Within r2SCAN meta-GGA, LaIn2BiSe4 in P2/m is found to have a mean distance from In to its 6 nearest neighbours of 3.269 Å.
HfAuN in I4/mmm was studied in DFT (PBEsol), where its formation energy equals -1.12 eV/atom.
The point defect Mo_{Ti} (site 3 of 3) in Ti3W3Al2C4 in P3m1 (11.1% Mo doping) was studied in r2SCAN meta-GGA, where its lattice constant a equals 3.016 Å, its lattice constant c equals 18.80 Å, its mean distance from the doped site to its 6 nearest neighbours equals 2.180 Å and its change in volume per atom equals -0.146 %.
The (1 0 0) face of SrBe2N2 in I4/mcm (8.4 Å thick layer) was studied in HSE06 hybrid DFT, where its surface energy equals 2.20 J/m2.
Within HSE12s, NbPdSi in Pnma is found to have a calculated band gap of 0.00 eV.
The (1 1 0) face of Ti4NiZn in P4/mmm (4.2 Å thick layer) was studied in r²SCAN+rVV10, where its density of states within about 0.2 eV of the Fermi level equals 1.255 states/eV per atom.
In the lab, undoped GeS2 (phase not stated) shows a band gap of 3.4 eV. Within r²SCAN+D3(BJ), the point defect C_{Ge} in germanium disulfide in P42/nmc (substituted fraction x = 1/8) is found to have a calculated widest gap near the Fermi level of 0.705 eV and a calculated gap between filled and empty levels of 0.705 eV.
Within HSE06 hybrid DFT, the (10-10) face of Sc3PtZn3Si2 in P-62m (16.9 Å thick layer) is found to have a work function of 3.36 eV.
The (1 1 0) face of Ca3Mg2Al in P4/mmm (8.1 Å thick layer) was studied in r2SCAN meta-GGA, where its work function equals 3.26 eV.
Ir substituting for Pt in CrPt4PdP in P4/mmm (1 in 16) was studied in PBEsol+DMFT, where its largest lasting moment of a d shell in the paramagnet equals 3.772 μB and its largest instantaneous moment of a d shell equals 3.959 μB.
BeZn2S3 in Imm2 was studied in DFT (PBEsol), where its lowest optical phonon at the zone centre (negative if imaginary) equals 91.40 cm⁻¹.
Within HSE06 hybrid DFT, the point defect Au_{Ag} (site 1 of 5) in Ag12AlSn3 in P4/mmm (8.33% Au doping) (remark: doubtful) is found to have a density of states within about 0.4 eV of the Fermi level of 0.239 states/eV per atom.
Within DFT (PBEsol), the neutral point defect Ta_{Pt} (next to 9 Pt and 3 Ta) in TaPt7 in C2/m (32-atom simulation cell) is found to have a density of states within about 0.4 eV of the Fermi level of 0.683 states/eV per atom.
Within MS1, a (11-20) film of ScVB4 (about 8 Å thick, with Y for the outermost Sc) is found to have a work function of 3.65 eV.
Within DFT (PBEsol), Zr2VCoCu2 in C2/m is found to have a volume of 14.6 Å³/atom.
Within r²SCAN+SOC, the (1 0 0) face of Au2Ag3 in Fdd2 (9.7 Å thick layer) (remark: doubtful: it includes the strain energy of another functional's geometry) is found to have a surface energy of 0.79 J/m2.
Within SevenNet-0 (machine-learned potential), Sr2Cu3AuSn4 in P1 is found to have a transverse speed of sound in a polycrystal of 1.443 km/s and an elastic Debye temperature of 169.1 K.
The neutral point defect V_{W} (next to 4 Mo and 4 W) in W2Mo in Cmmm (24-atom simulation cell) was studied in r2SCAN meta-GGA, where its mean outward shift of the defect site's first shell of neighbours equals -0.023 Å and its largest shift of a host atom equals 0.025 Å.
LaScGa2 in P4/mmm was studied in HSEsol, where its density of states within about 0.4 eV of the Fermi level equals 0.455 states/eV per atom.
Within DFT (PBEsol), the (11-20) face of CsLiHgF6 in P312 (10.9 Å thick layer) (remark: doubtful: the cells may differ in a second way, such as a distortion that only some of them made, so their differences needn't come from the stated change) is found to have an ionization energy of 7.71 eV.
Within MGGAC, the (1 0 0) face of Zr2Co2Sn in P4/mbm (10.6 Å thick layer) is found to have a density of states within about 0.2 eV of the Fermi level of 0.679 states/eV per atom.
A neutral Rh-on-Mg antisite in MgLaRh4 in F-43m (24-atom cell) was studied in r2SCAN meta-GGA, where its density of states within about 0.4 eV of the Fermi level equals 1.074 states/eV per atom.
Within r2SCAN meta-GGA, the point defect Sn_{Zr} (next to 6 Te) in Zr3Se2Te4 in P-3m1 (substituted fraction x = 1/12) is found to have a density of states within about 0.4 eV of the Fermi level of 0.257 states/eV per atom.
Within DFT (PBEsol), the neutral point defect O_{i} in In5Bi in R32 (24-atom cell, In-rich growth conditions) (remark: doubtful: the cells may differ in a second way, such as a distortion that only some of them made, so their differences needn't come from the stated change) is found to have a formation energy of -1.85 eV.